First-principles data

Within r2SCAN+rVV10, BF3 adsorbed on bare Al(111) (coverage 0.91 per nm², intact) is found to have a minimum non-bonding separation of adsorbate F from surface Al of 3.49 Å and a largest B-F bond length change, adsorbed minus free molecule of 0.003 Å.